| compound | symmetry | system | functional | remark | K–B nearest-neighbour bond length for charge -1 [Å] |
|---|---|---|---|---|---|
| BN | F-43m | K(i) defect | HSE | this charge state isn't settled | 1.79 |